Simulation summary

baddeleyite (ZrO2), Nb_Zr-O_i, charge -2, spin 1/2, about C1 symmetry, nucleus: Zr with 7 O at 2.05 to 2.38 Å, 3.42 Å from the atom with the most spin / hybrid DFT (HSE06) (remark: hardly checked against measurements for such a metal; the isotropic part is numerically unsure by about 3 MHz; the isotropic part lacks core polarization) / smallest-magnitude principal value of the ⁹¹Zr hyperfine tensor: -4.76 MHz / intermediate-magnitude principal value of the ⁹¹Zr hyperfine tensor: -5.74 MHz / largest-magnitude principal value of the ⁹¹Zr hyperfine tensor: -6.44 MHz
HfZrO4 [Pc], Si_Hf-O_i, polar orthorhombic phase, Hf and Zr in alternate (001) planes, charge +1, spin 1/2, about C1 symmetry, nucleus: Zr with 7 O at 2.03 to 2.31 Å, 2.91 Å from the atom with the most spin / hybrid DFT (HSE06) (remark: this charge is never the stable one; the isotropic part is numerically unsure by about 3 MHz; the isotropic part lacks core polarization) / smallest-magnitude principal value of the ⁹¹Zr hyperfine tensor: -0.67 MHz / intermediate-magnitude principal value of the ⁹¹Zr hyperfine tensor: -0.76 MHz / largest-magnitude principal value of the ⁹¹Zr hyperfine tensor: -6.09 MHz
ferroelectric orthorhombic HfO2, Y_Hf-Zr_Hf, charge +1, spin 1, about C1 symmetry, nucleus: Zr with 7 O at 2.03 to 2.26 Å, part of the defect, 4.37 Å from the atom with the most spin / hybrid DFT (HSE06) (remark: the isotropic part is numerically unsure by about 3 MHz; the electron may be partly the host's own; the isotropic part lacks core polarization) / smallest-magnitude principal value of the ⁹¹Zr hyperfine tensor: 0.08 MHz / intermediate-magnitude principal value of the ⁹¹Zr hyperfine tensor: -0.12 MHz / largest-magnitude principal value of the ⁹¹Zr hyperfine tensor: -0.14 MHz